YLuB₄C₄ [P4/m], neutral native carbon interstitial, pure-element reservoirs, 40-atom supercell | SevenNet-l3i5 (machine-learned potential) | E_form 3.22 eV
Co3NiSi8 [I4/mmm], neutral Co vacancy (site 2 of 2), 24-atom cell, from the pure elements | DFT-PBE (remark: doubtful: it includes the strain energy of another functional's geometry) | E_form 2.25 eV
SrCaTi₂O₆ [I-42m], neutral oxygen monovacancy (site 2 of 2), pure-element reservoirs, 40-atom supercell | SevenNet-l3i5 (machine-learned potential) | E_form 4.95 eV
CaGa₄O₇ [C2/c], neutral oxygen monovacancy (site 4 of 4), pure-element reservoirs, 24-atom supercell | DFT-PBE | E_form 4.35 eV
Zn₂SSe [R3m], neutral selenium monovacancy (site 1 of 2), pure-element reservoirs, 32-atom supercell | optB88-vdW | E_form 3.26 eV
HfTaC2 [R-3m], neutral Ta-on-Hf antisite, 32-atom cell, from the pure elements | DFT-PBE | E_form 0.64 eV
elpasolite (K₂NaAlF₆), neutral fluorine monovacancy, pure-element reservoirs, 40-atom supercell | DFT-PBEsol | E_form 6.67 eV
Hf₄Ni₄Si₃Ge [P-43m], neutral native germanium interstitial, pure-element reservoirs, 24-atom supercell | DFT-PBEsol (remark: doubtful: it includes the strain energy of another functional's geometry) | E_form 3.15 eV
SiGe [P3m1], neutral Si interstitial, 36-atom cell, Si-rich | DFT (LDA) (remark: doubtful: it includes the strain energy of another functional's geometry) | E_form 2.64 eV
HPbOBr [Pnma], neutral lead monovacancy, pure-element reservoirs, 32-atom supercell | DFT-r2SCAN | E_form 4.95 eV
HfSnS₂Se₂ [P2/m], neutral sulfur-on-tin antisite, pure-element reservoirs, 24-atom supercell | PET-MAD-S 1.6+D3(BJ) (machine-learned potential) | E_form 2.85 eV
In₃PAsSb [Pm], neutral arsenic-on-indium antisite (site 1 of 6), pure-element reservoirs, 24-atom supercell | LAK (remark: doubtful: it includes the strain energy of another functional's geometry) | E_form 1.72 eV
CdSnO₃ [R32], neutral tin-on-cadmium antisite, pure-element reservoirs, 30-atom supercell | PET-OMat-S+D3(BJ) (machine-learned potential) | E_form 0.29 eV
ZrTiSi₂ [Pmn2₁], neutral zirconium-on-titanium antisite, pure-element reservoirs, 32-atom supercell | PET-OMat-S (machine-learned potential) | E_form -0.21 eV
TiNiSi₂ [Pmmn], neutral titanium monovacancy, pure-element reservoirs, 32-atom supercell | DFT-PBEsol | E_form 1.79 eV
CdPtF₆ [R-3], neutral cadmium-on-platinum antisite, pure-element reservoirs, 32-atom supercell | DFT-r2SCAN | E_form 1.25 eV
Ga₃Al₄P₇ [R3m], neutral gallium monovacancy (site 2 of 3), pure-element reservoirs, 42-atom supercell | DFT-PBEsol | E_form 4.51 eV
SnGe₃ [R3m], neutral interstitial hydrogen, 28-atom supercell, Sn-rich conditions | WC (remark: doubtful: it includes the strain energy of another functional's geometry) | E_form 1.10 eV
Sn3S2Se [P-3m1], neutral S-on-Se antisite, 24-atom cell, from the pure elements | PET-OMAD-S (machine-learned potential) | E_form -0.01 eV
Te [C2], neutral interstitial oxygen, -2% biaxial (11-20) strain, 24-atom supercell, elemental reference states | PBE+D3(BJ) | E_form -0.49 eV
W₇Mo [C2/m], neutral molybdenum monovacancy, 32-atom supercell, Mo-rich conditions | PET-OMAD-S (machine-learned potential) | E_form 3.44 eV
YNi2B2C [I4/mmm], neutral B vacancy, 30-atom cell, from the pure elements | DFT-PBEsol | E_form 2.27 eV
Mo₄S₃Se₄Te [Cm], neutral tellurium-on-selenium antisite (site 4 of 4), pure-element reservoirs, 24-atom supercell | optB88-vdW | E_form 0.74 eV
Ga2AlN3 [P63mc], neutral F interstitial, 36-atom cell, from the pure elements | DFT-PBE | E_form 0.60 eV
LuScSi₂O₇ [C2], neutral interstitial fluorine, pure-element reservoirs, 33-atom supercell | DFT (LDA) (remark: doubtful: it includes the strain energy of another functional's geometry) | E_form -0.65 eV
MgZrInC [P-6m2], neutral zirconium monovacancy, pure-element reservoirs, 32-atom supercell | PET-OMat-S (machine-learned potential) | E_form 5.01 eV
gray selenium (Se), neutral native selenium interstitial, pure-element reservoirs, 27-atom supercell | DFT-PBEsol | E_form 2.20 eV
GeSi₅C₅Sn [P3m1], neutral silicon monovacancy (site 2 of 5), pure-element reservoirs, 36-atom supercell | PET-OMAD-S (machine-learned potential) | E_form 6.72 eV
Ga₄AlAs₅ [Cm], neutral native arsenic interstitial, pure-element reservoirs, 30-atom supercell | PBE+D3(BJ) (remark: doubtful: it includes the strain energy of another functional's geometry) | E_form 2.77 eV
HfWCN [P3m1], neutral nitrogen monovacancy, pure-element reservoirs, 36-atom supercell | LAK (remark: doubtful: it includes the strain energy of another functional's geometry) | E_form 3.77 eV
AlInO₃ [R3c], neutral interstitial hydrogen, pure-element reservoirs, 40-atom supercell | PBE+D3(BJ) (remark: doubtful: it includes the strain energy of another functional's geometry) | E_form 1.54 eV
monoclinic HfO₂, neutral oxygen monovacancy (4-fold site), 24-atom supercell, Hf-rich conditions | DFT (LDA) | E_form 1.13 eV